HSE06 on r2SCAN geometries run on amorphous InGaZnO4 quenched at 270 K/ps, In atom (bonded to 5 O; to 6 O without the defect; 3.61 Å from the defect) at an O vacancy holding two H (charge 0; as two H on metals; the missing O was bonded to 2 In and 2 Zn; nearest metals Zn at 1.8 Å, Zn at 2.0 Å, In at 2.2 Å, Ga at 3.4 Å and Ga at 3.5 Å) (remark: such values missed their lab check, which had only other elements; a learned potential made the glass; includes a lasting rearrangement of the glass) finished: quadrupole coupling constant C_Q of ¹¹⁵In = -320 MHz